## GaN(10-10), with one NH2 on each top Ga and one H on each top N, reacted HBr (split into Br (with no bond to the surface) and H (on N)), coverage 1.01 per nm²
r²SCAN on r²SCAN+rVV10 geometries results
remark: other products may be lower
E_vac(with adsorbate) − E_vac(without adsorbate): 0.97 eV